Calculated properties

Crystal & Theory & Calculated direct band gap [eV] & lab value \\
\hline
β-calcium nitride & HSE06 hybrid DFT & 1.86 & Ca3N2 (α, anti-bixbyite, Ia-3): band gap 1.55 eV \\